First-principles data

| Formula | Case | Functional | Remark | Result |
|---|---|---|---|---|
| bare W(110) | tetrakis(dimethylamido)hafnium adsorbed on a full inhibitor layer of trichloro(propyl)silane (bound by Si(nPr)Cl3 → SiC3H7* + 3 Cl*; 1.3 per nm²), 1.48 nm² cell | transition-state theory on rev-vdW-DF2//r2SCAN+rVV10 | not checked against measurements; the inhibitors move aside, over an unknown barrier; with estimated vibrations | Arrhenius activation energy E_a,des for desorption of the intact molecule, T = 250 °C 1.24 eV; log10 of the rate coefficient for molecular desorption in s⁻¹ at 150 °C 8.9; log10 of the rate coefficient for molecular desorption in s⁻¹ at 250 °C 11.7 |
| non-crystalline SiO2 with 4.1 surface OH groups per square nanometer | tricarbonyl(cycloheptatriene)molybdenum adsorbed, supercell area of 1.45 nm² | transition-state theory on r2SCAN+rVV10 | not checked against measurements; one patch of a glass that a learned potential made; the slab has a lower form | Arrhenius activation energy E_a,des for desorption of the intact molecule, T = 250 °C 1.04 eV; log10 of the pre-exponential for desorption of the adsorbed molecule without reaction, in s⁻¹, at 250 °C 19.2; log10 of the rate coefficient for molecular desorption in s⁻¹ at 150 °C 6.8; log10 of the rate coefficient for molecular desorption in s⁻¹ at 250 °C 9.2; log10 of the rate coefficient for molecular desorption in s⁻¹ at 350 °C 10.8; log10 of the rate coefficient for molecular desorption in s⁻¹ at 450 °C 11.9 |
| bare Ru(0001) | tetrakis(dimethylamido)hafnium adsorbed on a full inhibitor layer of butanal (bound by butanal → C4H7O* + ½ H2; 3.8 per nm²), 1.57 nm² cell | transition-state theory on r2SCAN+rVV10 | not checked against measurements; with estimated vibrations | Arrhenius activation energy E_a,des for desorption of the intact molecule, T = 250 °C 0.65 eV; log10 of the pre-exponential for desorption of the adsorbed molecule without reaction, in s⁻¹, at 250 °C 19.1; log10 of the rate coefficient for molecular desorption in s⁻¹ at 150 °C 11.3; log10 of the rate coefficient for molecular desorption in s⁻¹ at 250 °C 12.8 |
| amorphous Si3N4 with 4.3 NH2 and 4.3 NH per nm² | 1,2,4-triazole adsorbed, 1.16 nm² cell | transition-state theory on HSE06-D3(BJ)//r2SCAN+rVV10 | not checked against measurements; one patch of a glass that a learned potential made; the slab has a lower form | Arrhenius activation energy E_a,des for desorption of the intact molecule, T = 250 °C 1.02 eV; log10 of the rate coefficient for molecular desorption in s⁻¹ at 150 °C 5.0; log10 of the rate coefficient for molecular desorption in s⁻¹ at 250 °C 7.3; log10 of the rate coefficient for molecular desorption in s⁻¹ at 350 °C 8.9; log10 of the rate coefficient for molecular desorption in s⁻¹ at 450 °C 10.0 |